At the ωB97M-V//ωB97X-D3(BJ) level, the gas-phase dissociative electron attachment e⁻ + GeH3(NHtBu) → GeH3 + NHtBu⁻ (remark: not checked against measurements) shows a thermochemical threshold at 0 K of 2.55 eV.
According to B2GP-PLYP-D3(BJ)//ωB97X-D3(BJ), the gas-phase dissociative ionization e⁻ + Ge(tBu)Cl3 → Ge(tBu)Cl2⁺ + Cl + 2 e⁻ (remark: not checked against measurements) has a thermochemical threshold at 0 K of 11.31 eV.